initially bare a-InGaZnO4 after replacement of 6.0 O/nm² with Br (2 Br per O replaced) (1.16 nm² cell) was studied in r²SCAN+rVV10 (remark: a rebuilt layer, which a real surface needn't reach; from a provisional projection; one patch of a glass that a learned potential made), where its mean ICOHP of the intact back bonds to O before the modification (surface Ga bonded to 1 Br of the added atoms) equals -5.98 eV and its mean ICOHP of the intact back bonds to O after the modification (surface Ga bonded to 1 Br of the added atoms) equals -5.94 eV.
Within HSE06, an O vacancy near the interface of amorphous SiO2 on amorphous InGaZnO4 (model 2) (2.3 Å into the amorphous InGaZnO4 from interface 1, total charge +2, reaction: H in the O vacancy + H on a nearby anion → the vacancy + H2) (remark: one path at one site in one model; an end point may not be fully relaxed; may include a change elsewhere in the stack; no saddle lies above both ends; not checked against measurements) is found to have a reverse barrier of 0.00 eV.
Within r2SCAN, a Ga atom (bonded to 4 O and 1 H; to 4 O without the defect; 1.86 Å from the defect) at interstitial H (charge -1; as H on metal; nearest metals Ga at 1.5 Å, Ga at 1.9 Å, Ga at 2.9 Å, Ga at 3.2 Å and Ga at 3.3 Å) in Ga2O3 (amorphous) (remark: not checked against measurements; a learned potential made the glass; usually not the lowest form at this charge; without the cell's charged background, about 0.2 eV higher per unit of positive charge; with the core hole its sign may differ) is found to have an initial-state Ga 1s binding-energy shift (relative to its element's mean in the defect-free film) of -0.13 eV and an initial-state Ga 1s binding-energy shift (relative to the same atom without the defect) of -0.06 eV.
Within B3LYP-D4/C-PCM with no outer waters, the water-solvated [Zn(C5H7O2)(OH)(H2O)3] complex (octahedral, singlet, ligand bound by 2 carbonyl O; ligand, in any protonation state: acetylacetonate) is found to have a shortest bond length from Zn to the ligand's carbonyl O of 2.042 Å, a longest bond length from Zn to the ligand's carbonyl O of 2.074 Å, a bond length from Zn to hydroxide of 1.954 Å, a shortest bond length from Zn to water of 2.269 Å and a longest bond length from Zn to water of 2.287 Å.
An erbium substitutional on gallium in GaAl7N8 [Cm, no. 8] (an ordered alloy, with chemical potentials relative to the elements of 0 eV for Er and 0 eV for Ga) was studied in r²SCAN with HSE06 band edges (remark: the guest's 4f shell is frozen; not checked against measurements), where its formation energy with Fermi level at valence band top (charge 0) equals -0.57 eV, its formation energy with Fermi level at valence band top (charge -1) equals 5.23 eV and its formation energy with Fermi level in mid gap equals -0.57 eV.
Within scalar-relativistic PBE0, an isolated pair of neutral Na and Co atoms (lowest electronic state found, relative to the separate atoms) (remark: not checked against measurements) is found to have an interaction energy (1 Å apart) of 48.50 eV, an interaction energy (1.1 Å apart) of 30.12 eV, an interaction energy (1.2 Å apart) of 19.20 eV, an interaction energy (1.3 Å apart) of 12.33 eV, an interaction energy (1.4 Å apart) of 7.880 eV and an interaction energy (1.5 Å apart) of 5.073 eV.
Within r²SCAN with semicore states, an O atom (bonded to 2 In and 1 Zn at 1.92 to 2.10 Å) in a-In–Ga–Zn–O with cation ratio In:Ga:Zn = 3:1:1 (defect-free, quenched sample 4) (remark: such values missed their lab check; a learned potential made the glass) is found to have a quadrupole coupling C_Q of ¹⁷O of 4.40 MHz.
Within HSE06 ΔSCF on r²SCAN+rVV10 geometries, a C atom (bonded to O and Mo, and to Si of the surface) of intact adsorbed Mo(CO)6 on clean (100) surface of silicon with p(2×2) ordering of buckled dimers (coverage 0.85 per nm²) (remark: not checked against measurements; at best metastable, as a reacted form is lower; less sure, as electrons probably drifted into a level that the hole pulls down) is found to have a core-level C 1s binding-energy shift (relative to C bonded to O and Mo in gaseous hexacarbonylmolybdenum) of -3.05 eV.
An O atom (bonded to 1 In and 3 Zn; 2.71 Å from the defect) at an O vacancy holding one H (charge +1; as H on metal; the missing O was bonded to 1 Ga and 3 Zn; nearest metals Zn at 1.7 Å, Zn at 1.9 Å, Zn at 2.2 Å, Ga at 2.9 Å and Zn at 2.9 Å) in amorphous In-Ga-Zn oxide (In:Ga:Zn = 1:3:6) was studied in LAK on r²SCAN geometries (remark: such values missed their lab check; a learned potential made the glass), where its quadrupole coupling C_Q of ¹⁷O equals 1.50 MHz.
A Zn atom (with a share of the trapped electrons; neighbours O at 1.91, 1.91 and 2.11 Å; nearest metal In at 2.70 Å; 3.77 Å from the defect) at interstitial H (charge -1; as a hydroxyl; nearest metals In at 2.4 Å, In at 2.5 Å, Ga at 2.9 Å, Ga at 2.9 Å and In at 3.1 Å) in a-In–Ga–Zn–O with cation ratio In:Ga:Zn = 4:2:3 was studied in r2SCAN (remark: such values missed their lab check; a learned potential made the glass; it may ionize in a larger cell; metals trap two of the electrons, and in HSE06 such forms are almost never as stable as charge +1; includes a lasting rearrangement of the glass), where its quadrupole coupling C_Q of ⁶⁷Zn equals -29.0 MHz and its field-gradient asymmetry η equals 0.03.
Within rev-vdW-DF2, N in place of one Mo atom in the top plane of the Mo(100) surface (N relaxes off the site) (remark: metastable, as the impurity lies lower away from the site) is found to have a height of N above the clean surface's top atoms of -1.08 Å, a displacement of N from the lattice site of 1.11 Å, a distance from N to the nearest Mo of 2.09 Å, a Bader charge of N of -1.35 e and a largest displacement of a host atom of 0.44 Å.
Within r²SCAN + T-matrix and Boltzmann transport, a boron interstitial defect in diamond (C) (charge -1, no free-carrier scattering, 1e20 defects/cm³) (remark: this method missed its lab check on dopants that give free carriers) is found to have a lattice thermal conductivity at 300 K (free paths limited by boundaries to 20 nm) of 62.3 W/(m K), a lattice thermal conductivity at 300 K (free paths limited by boundaries to 100 nm) of 169 W/(m K) and a lattice thermal conductivity at 300 K (free paths limited by boundaries to 1000 nm) of 369 W/(m K).
A surface Ru atom (bonded to 9 Ru, and to C of the adsorbate; 0.1 Å above the adsorbate-free surface's top heavy atom) beside intact adsorbed hexafluoroacetylacetone (enol) on clean (0001) surface of ruthenium (coverage 0.99 per nm²) was studied in r²SCAN+rVV10, where its shortest bond length Ru-Ru equals 2.61 Å, its longest bond length Ru-Ru equals 2.77 Å and its bond length Ru-C (to the adsorbate) equals 2.19 Å.
Within r²SCAN with HSE06 band edges, a sulfur substitutional on nitrogen in wurtzite InN [P63mc, no. 186] (with chemical potentials relative to the elements of -1.41 eV for S and -0.2 eV for N) (remark: an unsure finite-size correction; not converged with the cell's size; not checked against measurements) is found to have a formation energy with Fermi level at valence band top (charge +1) of -1.00 eV and a formation energy with Fermi level in mid gap of -0.66 eV.
H2 adsorbed on β-Si3N4(0001) with 6.0 OH and 6.0 NH per nm², carrying the product of Mo(CO)6 → Mo(CO)5* + CO (1.50 nm² cell) was studied in r²SCAN+rVV10 (remark: the slab has a lower form), where its change in the cell's dipole moment on adsorption (positive if its positive end points outward) equals 0.00 e Å, its zero-point correction to the adsorption energy equals 0.06 eV and its harmonic entropy of adsorption (250 °C, 1 bar) equals -78 J/(mol K).
the transition state of the gas-phase reaction MoO2Br2 + SiH(OSiH3)3 → Mo(OSi(OSiH3)3)(OH)Br2 (singlet path; second reactant: a molecular model of a hydride; surface modeled: silica) was studied in ωB97X-D3(BJ), where its magnitude of the imaginary frequency equals 1115 cm-1, its Mo-Si distance (additional bond between the two reactants) equals 3.29 Å, its Mo-Si Mayer bond order (additional bond between the two reactants) equals 0.18, its Mo-H distance (additional bond between the two reactants) equals 2.44 Å, its Mo-H Mayer bond order (additional bond between the two reactants) equals 0.20 and its total Hirshfeld charge on the first reactant's atoms equals 0.05 e.
Within PBEsol ΔSCF on r²SCAN geometries, a fluorine substitutional on nitrogen neighboring a tin substitutional on gallium in α-GaN (charge +1, atom: Sn with 3 N at 2.12 Å and 1 F at 2.75 Å, part of the defect) (remark: such values missed their lab check, which had only other elements) is found to have a core-level Sn 3d binding-energy shift (relative to Sn on Ga's site at charge +1) of -1.04 eV.
the fluorine–lead neutral-atom pair in isolation (lowest electronic state found, spin-unrestricted) was studied in scalar-relativistic r²SCAN, where its expectation value of S² (0.6 Å apart) equals 3.76, its expectation value of S² (0.7 Å apart) equals 0.76, its expectation value of S² (0.8 Å apart) equals 0.76, its expectation value of S² (0.9 Å apart) equals 3.76, its expectation value of S² (1 Å apart) equals 3.76 and its expectation value of S² (1.1 Å apart) equals 0.76.
the gas-phase dissociative ionization e⁻ + V(NMe2)3 → V(NMe2)2⁺ + NMe2 + 2 e⁻ was studied in ωB97M-V//ωB97X-D3(BJ) (remark: not checked against measurements), where its thermochemical threshold energy at 0 K equals 9.13 eV.
Within PBEsol + Boltzmann transport with a constant mean free path, BaZnSn [P63/mmc, no. 194] (r2SCAN structure) (remark: the same calculation in r2SCAN missed its lab check; the mean Hall coefficient's sign depends on the scattering that is assumed; so anisotropic that a polycrystal's value can lie far from the mean) is found to have an ordinary weak-field Hall coefficient at 295 K (negative if electron-like) (field along a) of -26.1 ×10⁻¹⁰ m³/C, an ordinary weak-field Hall coefficient at 295 K (negative if electron-like) (field along c) of 9.27 ×10⁻¹⁰ m³/C and an ordinary weak-field Hall coefficient at 295 K (negative if electron-like) (averaged over directions) of -14.3 ×10⁻¹⁰ m³/C.
A vacancy of O next to a vacancy of O in monoclinic ZrO2 [P21/c] (in its lowest form at each charge) was studied in HSE06 (remark: not checked against measurements), where its relaxation volume (charge 0) equals -1.0 Å³, its slope of the formation energy with tensile biaxial strain in the (001) plane (charge 0) equals -26 meV/% and its slope of the formation energy with tensile strain under uniaxial stress along [100] (charge 0) equals -4 meV/%.
the gas-phase reaction SiMeCl3 → SiMeCl2 + Cl was studied in r²SCAN-D4//PBE0-D3(BJ), where its bond dissociation enthalpy at 298 K equals 455.7 kJ/mol.
Within ωB97X-D3(BJ), gaseous Ti(NH2)2(NMe2) (name: diamido(dimethylamido)titanium) is found to have a shortest Ti-N distance (center to ligand) of 1.898 Å, a longest Ti-N distance (center to ligand) of 1.921 Å, a smallest N-Ti-N angle of 119 degrees and a largest N-Ti-N angle of 120 degrees.
a near-interface Si dangling bond (three Si–C back bonds) in SiO2/4H-SiC(1-100) after H addition (0.4 Å into the 4H-SiC from interface 2) was studied in HISS (remark: one site in one model; a lower structure may be missing; the defect moves or rebonds away from this site; the same calculation in HSE06 missed its lab check), where its binding energy (positive if bound) relative to a free H atom (charge +1 before and after) equals 1.65 eV and its binding energy (positive if bound) relative to a free H atom (Fermi level at the VBM of 4H-SiC) equals 1.65 eV.
An N atom (in C2H8NSi; bonded to 2 C and Si, and to Si of the surface) of reacted SiH3(NMe2) (split into C2H8NSi (on Co and Si) and H (on Co and Si)) on bare CoSi2(111) slab whose topmost trilayer is Si–Co–Si (coverage 0.91 per nm²) was studied in r²SCAN ΔSCF on r²SCAN+rVV10 geometries (remark: its lab check passed, but had no case like this; other products may be lower), where its core-level N 1s binding energy (from the Fermi level, calibrated to one measured line) equals 399.32 eV.
Within r²SCAN+rVV10, the (11-20) 180° domain wall in wurtzite ZnO (the armchair inversion boundary, at +2% biaxial strain across the polar axis) (remark: not checked against measurements) is found to have a wall energy of 180.9 mJ/m², a barrier for the whole wall to move one step of 98.1 mJ/m², a field that removes the barrier for the whole wall to move at 0 K of 13 MV/cm and a change in polarization across the wall of 152.5 μC/cm².
Within optB88-vdW//PBE0-D3(BJ), the gas-phase reaction SiF(CH3)3 → Si(CH2)(CH3)2 + HF (remark: not checked against measurements) is found to have a reaction enthalpy at 298 K of 353.0 kJ/mol.
Within LDA, B-doped layered hexagonal Al0.67Sc0.33N (8.33% of cation sites, layers held flat) (clamped to the wurtzite phase's (0001) plane at -1% biaxial strain, one quasi-random Al28Sc16B4N48 cell) (remark: not checked against measurements) is found to have an energy relative to the wurtzite film of 188.7 meV per formula unit.
Within r2SCAN, Ir_i in amorphous Ta2N (relaxed from the largest voids, mean over sites) (remark: this method missed its lab check; a learned potential made the glass; other atoms move most in some hops; single hops understate the barrier to diffusion) is found to have a barrier of the easiest single hop of 1.53 eV and a solution energy at the easiest hop's saddle (against bulk Ir) of 0.82 eV.
polar o-ZrO2 with 12.5% of the cations replaced by Ce (stress-free, one quasi-random Zr28Ce4O64 cell, uniform polarization reversal through the tetragonal structure) was studied in r2SCAN (remark: the same calculation in r2SCAN+rVV10 missed its lab check; real films switch at far lower fields), where its intrinsic coercive field from the path's steepest slope (forward) equals 7.1 MV/cm and its intrinsic coercive field from the path's steepest slope (backward) equals 6.5 MV/cm.
Within HSE06 (partly with r²SCAN force constants) + T-matrix and Boltzmann transport, an iron substitutional on boron in cubic BAs (neutral, 1 unpaired electron, 1e20 defects/cm³) (remark: the same calculation in r2SCAN missed its lab check; leaves out scattering by the defect's spin or reorientation; rough, as its spin state depends on the k-points) is found to have a lattice thermal conductivity at 300 K (with only the defect's mass change) of 348 W/(m K) and a lattice thermal conductivity at 300 K (with only the defect's force-constant change) of 78.1 W/(m K).
polar orthorhombic (Pca21) HfO2 with In on 3.12% of the cation sites and Ta on 3.12% of the cation sites (stress-free, one quasi-random Hf30InTaO64 cell, uniform polarization reversal with the polar and spacer layers swapping roles) was studied in HSE06 on r²SCAN+rVV10 geometries (remark: not checked against measurements; may be too low, as this method's own top may lie elsewhere), where its switching barrier equals 38.0 meV per formula unit.